Calculated properties

r2SCAN predicts that the (3-12) surface plane of Mg8Hg3OsS12 [P1] (remark: may be polar) has a specific surface energy of 0.50 J/m^2.